Calculated properties

Compound	Functional	Remark	Result
non-crystalline Sr20Ti20O60 (at.%)	hybrid DFT (HSE06)	a learned potential made the glass	computed band gap with tail states included 4.81 eV
non-crystalline Si0.8Al0.2O1.289N0.407	DFT (r2SCAN)	a learned potential made the glass	computed gap with tail states 4.039 eV
amorphous Si81La19 oxynitride with 29% N	hybrid DFT (HSE06)	a learned potential made the glass	computed gap with tail states 4.543 eV
amorphous Al2O3	hybrid DFT (HSE06)	a learned potential made the glass	computed band gap with tail states included 5.46 eV
amorphous Sr37Al21Si21Ta21 oxide	hybrid DFT (HSE06)	a learned potential made the glass	computed gap with tail states 5.096 eV
amorphous Si59Al41 oxynitride with 22% N	DFT (r2SCAN)	a learned potential made the glass	computed gap with tail states 3.755 eV
non-crystalline Si0.68Sc0.26Ta0.06O1.222N0.452	hybrid DFT (HSE06)	a learned potential made the glass	computed gap with tail states 4.234 eV
amorphous Al68Si32 oxide	hybrid DFT (HSE06)	a learned potential made the glass	computed gap with tail states 5.411 eV
non-crystalline Si0.63Al0.37O1.556N0.173	hybrid DFT (HSE06)	a learned potential made the glass	computed gap with tail states 5.159 eV
non-crystalline Si0.77La0.16Ti0.07O1.396N0.349	DFT (r2SCAN)	a learned potential made the glass	computed gap with tail states 2.712 eV
non-crystalline 38.1La2O3·50.7SiO2·6.7Al2O3·4.5Sc2O3	hybrid DFT (HSE06)	a learned potential made the glass	computed gap with tail states 5.535 eV
amorphous Si65Sc27Ta8 oxide	DFT (r2SCAN)	a learned potential made the glass	computed gap with tail states 4.290 eV
non-crystalline Si0.57Mg0.43O0.903N0.445	hybrid DFT (HSE06)	a learned potential made the glass	computed gap with tail states 4.146 eV
amorphous Si63Y37 oxynitride with 16% N	hybrid DFT (HSE06)	a learned potential made the glass	computed gap with tail states 4.850 eV
non-crystalline 85.7SiO2·9.1Al2O3·5.1Y2O3	hybrid DFT (HSE06)	a learned potential made the glass	computed gap with tail states 5.873 eV
non-crystalline 24.2Y2O3·46SiO2·29.8SrO	DFT (r2SCAN)	a learned potential made the glass	computed gap with tail states 4.279 eV